Relaxed structures from a DFT study of these cases:
- TiI4 adsorbed on a full inhibitor layer of (dimethylamino)trimethylsilane (bound by SiMe3(NMe2) + H* → SiC3H9* + C2H7N; 0.7 per nm²) on methylated amorphous SiO2 (a model of SiOCH), with 2.8 Si-CH3 and 1.4 OH per nm²
- the reaction O-H* + TiI4 → O-TiI3* + HI at a full inhibitor layer of (dimethylamino)trimethylsilane (bound by SiMe3(NMe2) + H* → SiC3H9* + C2H7N; 0.7 per nm²) on methylated amorphous SiO2 (a model of SiOCH), with 2.8 Si-CH3 and 1.4 OH per nm²
- the reaction O-[C3H9Si]* + TiI4 → O-TiI3* + [C3H9Si]I at a full inhibitor layer of (dimethylamino)trimethylsilane (bound by SiMe3(NMe2) + H* → SiC3H9* + C2H7N; 0.7 per nm²) on methylated amorphous SiO2 (a model of SiOCH), with 2.8 Si-CH3 and 1.4 OH per nm²

They can include metastable forms and reference structures, such as a clean host or a free molecule. Learned potentials proposed many of the starting structures, and made any amorphous part.

A slab (C4H19I3O56Si29Ti), relaxed in r2SCAN+rVV10 with the first 34 atoms held:
112
Lattice="12.0481 0 0 -0.1842 12.0409 0 0 0 27.5" pbc="T T F"
H 6.495 8.504 6
H 1.397 2.37 6.221
H 5.891 4.253 6.189
H 11.44 11.547 6.235
O 0.269 11.591 6.618
O 0.771 2.226 6.933
O 8.161 3.645 7.092
H 10.633 4.226 7.212
Si 6.606 3.958 7.436
Si 6.571 8.685 7.449
Si 0.771 0.764 7.654
O 7.192 10.182 7.743
H 2.94 4.14 7.884
Si 9.444 3.98 8.027
O 5.941 2.668 8.148
O 7.549 7.546 8.092
O 5.076 8.57 8.086
O 2.237 0.405 8.21
O 6.488 5.182 8.481
O 9.145 0.083 8.704
O 11.695 0.874 8.784
O 9.067 5.368 8.81
O 3.884 10.753 8.875
O 9.703 2.679 8.951
Si 7.654 6.183 8.968
Si 7.948 10.878 9
Si 3.326 0.06 9.347
Si 10.2 1.178 9.301
Si 4.285 9.267 9.312
O 8.806 9.659 9.647
O 2.968 8.441 9.835
O 6.863 11.426 10.101
O 5.329 9.28 10.562
O 2.308 11.819 10.685
Si 3.017 4.299 9.33
O 3.016 5.894 9.466
O 4.472 1.163 9.662
Si 5.366 2.514 9.669
O 4.385 3.745 9.991
O 1.805 3.6 10.152
O 7.309 6.462 10.517
Si 2.851 7.023 10.579
O 6.535 2.621 10.809
O 10.328 1.092 10.904
Si 9.203 9.481 11.212
O 1.409 6.788 11.287
O 11.73 3.269 11.542
O 10.681 10.032 11.477
O 4.138 7.031 11.58
Si 1.303 3.318 11.669
O 9.022 7.968 11.719
Si 7.094 11.467 11.715
Si 10.466 2.346 11.918
O 9.036 3.16 11.866
Si 4.971 8.399 11.918
Si 7.577 2.41 12.036
Si 7.678 7.09 11.953
Si 2.01 0.293 12.134
O 7.94 0.846 12.066
O 8.178 10.352 12.097
O 1.966 1.928 12.213
O 0.319 11.831 12.348
O 6.412 7.964 12.515
O 1.692 4.575 12.646
O 5.866 11.27 12.745
Si 1.159 6.122 12.752
Si 11.435 10.602 12.785
O 3.982 9.246 12.87
O 8.006 5.964 13.037
O 0.259 9.351 13.303
O 2.748 11.611 13.251
O 10.755 1.827 13.411
O 11.698 6.124 13.352
O 7.071 2.757 13.537
H 9.201 3.893 13.747
O 1.931 7.174 13.737
O 10.39 11.243 13.875
Si 3.357 10.277 13.958
Si 1.133 8.475 14.355
Si 5.963 11.247 14.412
Si 10.294 0.699 14.464
O 9.149 4.272 14.634
Si 8.498 5.774 14.582
H 7.084 9.125 14.669
H 8.281 10.405 14.76
O 6.221 0.73 14.931
O 8.77 1.02 14.851
Si 7.365 1.874 14.916
Si 11.305 6.47 14.936
O 2.263 9.5 14.876
O 9.715 6.8 14.959
O 4.532 10.711 14.951
C 7.272 10.129 15.05
H 6.221 5.492 15.435
O 0.066 7.838 15.389
C 7.098 6.069 15.731
H 6.828 7.127 15.701
O 11.213 0.864 15.8
H 11.399 4.156 15.752
H 0.88 5.013 16.023
C 11.839 5.108 16.047
H 7.211 10.1 16.141
I 2.547 1.758 16.273
C 7.217 2.779 16.501
H 6.32 3.397 16.526
H 8.084 3.395 16.722
H 7.35 5.822 16.762
Ti 0.305 0.878 17.14
H 11.553 5.314 17.08
H 7.115 2.024 17.285
I 0.382 10.523 17.968
I 11.401 2.35 19.009
